Calculated properties

* Zn2Sn2Sb3P (C2): r2SCAN+rVV10 mass per unit volume 5.54 g/cm^3, decomposition energy (negative if stable) 21 meV/atom, cohesive energy 2.89 eV/atom